Simulation summary

Q: What does r2SCAN give for an O atom (bonded to 1 Ga and 2 Zn; 3.81 Å from the defect) at interstitial H (charge -1; as a hydroxyl; nearest metals Zn at 2.5 Å, In at 2.6 Å, Zn at 2.6 Å, In at 3.0 Å and Zn at 3.0 Å) in amorphous InGaZnO4 with a low mass density of 4.75 g cm⁻³ (remark: such values missed their lab check; a learned potential made the glass; it may ionize in a larger cell; metals trap two of the electrons, and in HSE06 such forms are almost never as stable as charge +1)?
A: The quadrupole coupling C_Q of ¹⁷O is 5.22 MHz and the field-gradient asymmetry η is 0.41.